First-principles data

Within r²SCAN+rVV10, a free-standing (001) slab of monoclinic (P21/c) HfO2 with 6 cation layers (2x1 cell, bare film, Be-doped at 1 Hf sites with 1 O vacancy, cell area 53 Å², dopants in the 2nd cation layer) (remark: not checked against measurements) is found to have an average change in bond vectors upon doping, cation layer 1 counted from the surface near the dopants of 0.75 Å, an average change in bond vectors upon doping, cation layer 2 counted from the surface near the dopants of 0.73 Å, an average change in bond vectors upon doping, cation layer 3 counted from the surface near the dopants of 0.19 Å, an average change in bond vectors upon doping, cation layer 4 counted from the surface near the dopants of 0.09 Å, an average change in bond vectors upon doping, cation layer 5 counted from the surface near the dopants of 0.06 Å and an average change in bond vectors upon doping, cation layer 6 counted from the surface near the dopants of 0.04 Å. Within r²SCAN+rVV10, an isolated TiO2(101) slab of 6 cation layers cleaved from bulk anatase (I41/amd) (2×1, no adsorbates, 1 Mg_Ti + 1 V_O / 39 Å², dopants in the outermost cation layer) (remark: not checked against measurements) is found to have an average change in bond vectors upon doping, cation layer 1 counted from the surface near the dopants of 0.37 Å, an average change in bond vectors upon doping, cation layer 2 counted from the surface near the dopants of 0.11 Å, an average change in bond vectors upon doping, cation layer 3 counted from the surface near the dopants of 0.05 Å, an average change in bond vectors upon doping, cation layer 4 counted from the surface near the dopants of 0.02 Å, an average change in bond vectors upon doping, cation layer 5 counted from the surface near the dopants of 0.01 Å and an average change in bond vectors upon doping, cation layer 6 counted from the surface near the dopants of 0.01 Å. Within r²SCAN+rVV10, a free-standing α-Al2O3(0001) thin film (corundum, R-3c, 7 cation layers) (orientation referred to a 4.8 × 4.8 × 13.0 Å cell, 2×2 in-plane repeat, clean slab, 2 Ca replacing Al and 1 O vacancy per 78 Å² lateral cell, dopants in the second cation plane) (remark: not checked against measurements) is found to have an average change in bond vectors upon doping, cation layer 1 counted from the surface near the dopants of 0.73 Å, an average change in bond vectors upon doping, cation layer 2 counted from the surface near the dopants of 0.55 Å, an average change in bond vectors upon doping, cation layer 3 counted from the surface near the dopants of 0.20 Å, an average change in bond vectors upon doping, cation layer 4 counted from the surface near the dopants of 0.04 Å, an average change in bond vectors upon doping, cation layer 5 counted from the surface near the dopants of 0.01 Å and an average change in bond vectors upon doping, cation layer 6 counted from the surface near the dopants of 0.00 Å. Within r²SCAN+rVV10, a free-standing α-Al2O3(01-12) thin film (corundum, R-3c, 8 cation layers) (2×2 periodicity, unpassivated, Y substituted for Al at 1 per 97 Å² cell in cation layer 2 from the surface, orientation indexed to a = 4.8 Å, b = 4.8 Å, c = 13.0 Å) (remark: not checked against measurements) is found to have an average change in bond vectors upon doping, cation layer 1 counted from the surface near the dopants of 0.11 Å, an average change in bond vectors upon doping, cation layer 2 counted from the surface near the dopants of 0.13 Å, an average change in bond vectors upon doping, cation layer 3 counted from the surface near the dopants of 0.05 Å, an average change in bond vectors upon doping, cation layer 4 counted from the surface near the dopants of 0.03 Å, an average change in bond vectors upon doping, cation layer 5 counted from the surface near the dopants of 0.01 Å and an average change in bond vectors upon doping, cation layer 6 counted from the surface near the dopants of 0.01 Å. Within r²SCAN+rVV10, an isolated TiO2(101) slab of 6 cation layers cleaved from bulk anatase (I41/amd) (2×1, no adsorbates, 2 Lu_Ti + 1 V_O / 39 Å², dopants in the outermost cation layer) (remark: not checked against measurements) is found to have an average change in bond vectors upon doping, cation layer 1 counted from the surface near the dopants of 0.82 Å, an average change in bond vectors upon doping, cation layer 2 counted from the surface near the dopants of 0.16 Å, an average change in bond vectors upon doping, cation layer 3 counted from the surface near the dopants of 0.06 Å, an average change in bond vectors upon doping, cation layer 4 counted from the surface near the dopants of 0.03 Å, an average change in bond vectors upon doping, cation layer 5 counted from the surface near the dopants of 0.01 Å and an average change in bond vectors upon doping, cation layer 6 counted from the surface near the dopants of 0.01 Å. a free-standing (100) film of 6 cation layers cut from β (C2/m) Ga2O3 (indexed on a 12.2 × 3.0 × 5.8 Å cell, 2×1 cell, bare, doped with 1 Al for Ga per 35 Å² cell, dopants in the outermost cation layer) was studied in r²SCAN+rVV10 (remark: not checked against measurements), where its average change in bond vectors upon doping, cation layer 1 counted from the surface near the dopants equals 0.04 Å, its average change in bond vectors upon doping, cation layer 2 counted from the surface near the dopants equals 0.02 Å, its average change in bond vectors upon doping, cation layer 3 counted from the surface near the dopants equals 0.01 Å, its average change in bond vectors upon doping, cation layer 4 counted from the surface near the dopants equals 0.00 Å, its average change in bond vectors upon doping, cation layer 5 counted from the surface near the dopants equals 0.00 Å and its average change in bond vectors upon doping, cation layer 6 counted from the surface near the dopants equals 0.00 Å. Within r²SCAN+rVV10, a free-standing (010) slab of polar orthorhombic (Pca21) ZrO2 with 6 cation layers (polar c axis, 2×1 surface cell (54 Å²), unpassivated, 2 Gd_Zr + 1 V_O per cell, Gd in the subsurface (second) cation layer) (remark: not checked against measurements; the doped film is only metastable) is found to have an average change in bond vectors upon doping, cation layer 1 counted from the surface near the dopants of 0.26 Å, an average change in bond vectors upon doping, cation layer 2 counted from the surface near the dopants of 0.61 Å, an average change in bond vectors upon doping, cation layer 3 counted from the surface near the dopants of 0.41 Å, an average change in bond vectors upon doping, cation layer 4 counted from the surface near the dopants of 0.11 Å, an average change in bond vectors upon doping, cation layer 5 counted from the surface near the dopants of 0.05 Å and an average change in bond vectors upon doping, cation layer 6 counted from the surface near the dopants of 0.02 Å. a free-standing (001) slab of polar orthorhombic (Pca21) HfO2 with 6 cation layers (polar axis along c, 1×2 supercell, positive face with 2 added OH⁻ and negative face with 2 added H⁺, 1 substitutional Al on Hf and 1 interstitial H per 52 Å² cell, dopants in the outermost cation plane on the negative side) was studied in r²SCAN+rVV10 (remark: not checked against measurements), where its layer-resolved mean bond-vector change on doping, cation layer 1 from the positive polar surface equals 0.00 Å, its layer-resolved mean bond-vector change on doping, cation layer 2 from the positive polar surface equals 0.01 Å, its layer-resolved mean bond-vector change on doping, cation layer 3 from the positive polar surface equals 0.02 Å, its layer-resolved mean bond-vector change on doping, cation layer 4 from the positive polar surface equals 0.05 Å, its layer-resolved mean bond-vector change on doping, cation layer 5 from the positive polar surface equals 0.17 Å and its layer-resolved mean bond-vector change on doping, cation layer 6 from the positive polar surface equals 0.38 Å. a free-standing (001) slab of monoclinic (P21/c) HfO2 with 6 cation layers (2×1 cell, bare, doped with 1 N for O and 1 F for O per 53 Å² cell, dopants in the middle layers) was studied in r²SCAN+rVV10 (remark: not checked against measurements), where its average change in bond vectors upon doping, cation layer 1 counted inward from the surface, mean over both sides equals 0.01 Å, its average change in bond vectors upon doping, cation layer 2 counted inward from the surface, mean over both sides equals 0.04 Å and its average change in bond vectors upon doping, cation layer 3 counted inward from the surface, mean over both sides equals 0.08 Å. a free-standing (-111) slab of monoclinic (P21/c) ZrO2 with 6 cation layers (2×1 surface cell, unpassivated surfaces, 2 Y_Zr and 1 V_O per 89 Å² supercell, dopants in the central layers of the slab) was studied in r²SCAN+rVV10 (remark: not checked against measurements), where its average change in bond vectors upon doping, cation layer 1 counted inward from the surface, mean over both sides equals 0.03 Å, its average change in bond vectors upon doping, cation layer 2 counted inward from the surface, mean over both sides equals 0.06 Å and its average change in bond vectors upon doping, cation layer 3 counted inward from the surface, mean over both sides equals 0.15 Å. a free-standing (001) slab of monoclinic (P21/c) ZrO2 with 6 cation layers (Nb,N co-doped 2×1 cell, 1 Nb on Zr and 1 N on O per 54 Å² cell, bare, dopants in the middle layers) was studied in r²SCAN+rVV10 (remark: not checked against measurements), where its average change in bond vectors upon doping, cation layer 1 counted inward from the surface, mean over both sides equals 0.02 Å, its average change in bond vectors upon doping, cation layer 2 counted inward from the surface, mean over both sides equals 0.03 Å and its average change in bond vectors upon doping, cation layer 3 counted inward from the surface, mean over both sides equals 0.06 Å. a free-standing ZrO2 slab (parent phase: tetragonal P42/nmc, orientation: (101), cation layers: 6) (Miller indices referred to a 3.6 × 3.6 × 5.2 Å cell, clean surfaces, 1 Mg substituting for Zr and 1 O vacancy per 45 Å² cell, dopants in the central layers) was studied in r²SCAN+rVV10 (remark: not checked against measurements; the doped film is only metastable), where its average change in bond vectors upon doping, cation layer 1 counted inward from the surface, mean over both sides equals 0.21 Å, its average change in bond vectors upon doping, cation layer 2 counted inward from the surface, mean over both sides equals 0.28 Å and its average change in bond vectors upon doping, cation layer 3 counted inward from the surface, mean over both sides equals 0.23 Å.